SrMg5Y4 in P4/mmm, no. 123, point defect V_Mg^{0} (site 3 of 3), 40 atoms per supercell
functional: DFT-r2SCAN
electronic density of states near the Fermi level (within about 0.4 eV): 0.986 states/eV per atom

cubic strontium disilicide, point defect As_Si, substituted fraction x = 1/16
functional: DFT (LDA)
calculated ε(lowest unoccupied) − ε(highest occupied): 0.000 eV

Ag2MnSbSe4 in Pmn21, no. 31, point defect V_Se^{0} (site 1 of 3), relative to the pure elements, supercell of 32 atoms
functional: r2SCAN+rVV10
remark: doubtful: it includes the strain energy of another functional's geometry
E_form: 0.77 eV

Ga4AlN2AsP2 in Pm
functional: DFT-PBEsol
electronic density of states near the Fermi level (within about 0.4 eV): 0.087 states/eV per atom
E_mix (ref. Ga4AlN2P3 and Ga4AlN2As3, both R3m): 4.858 meV per atom

Ti2Ta2Zn in Fmmm
functional: r2SCAN+SOC
electronic density of states near the Fermi level (within about 0.2 eV): 1.231 states/eV per atom

TiW4 in I4/m, no. 87, (101)-oriented surface, 8.6 Å thin film
functional: mBEEF
electronic density of states near the Fermi level (within about 0.2 eV): 0.837 states/eV per atom

UOs2 in P63/mmc, no. 194
functional: PBEsol+SOC
electronic density of states near the Fermi level (within about 0.4 eV): 1.715 states/eV per atom

TaNiSi in R-3m
functional: DFT-r2SCAN
volume per atom: 15.0 Å^3/atom